Computed values

formula; symmetry; case; theory; remark; ΔE_sub [eV]
NiSi2; Fm-3m, cubic; Be_Ni, substitution level 1/8; DFT (LDA); doubtful: it includes the strain energy of another functional's geometry; 2.17